crystal; space group; case; functional; remark; (+2/+1) defect level above the top of the valence band [eV]; (+2/+1) defect level below the bottom of the conduction band [eV]
Ca4NiO6; R-3c; native calcium interstitial; r²SCAN with HSE06 band edges; further charges may be stable; 1.87; 1.17